Computed values

Crystal & System & Functional & Mean Si–O anchoring bond length, pre-kick [Å] & Si-O bond distance internal to the group, pre-kick [Å] & Si-Cl bond distance internal to the group, pre-kick [Å] & O-H bond distance internal to the group, pre-kick [Å] & Summed Bader atomic charges of the moiety before the momentum kick [e] & QTAIM charge of the kicked Si atom prior to the kick [e] \\
\hline
α-quartz SiO$_2$(0001) originally carrying 9.7 geminal silanols per square nanometre, with Cl in place of OH at 0.7 per square nanometre & recoil ejection of SiCl(OH) from the surface, whole SiCl(OH) group kicked along the outward surface normal, 2 Si–O bonds to the surface, group's Si atom 1.60 Å below the topmost atom, 1.44 nm² cell, 0 K & DFT (r2SCAN) & 1.61 & 1.61 & 2.05 & 0.99 & 1.62 & 3.16 \\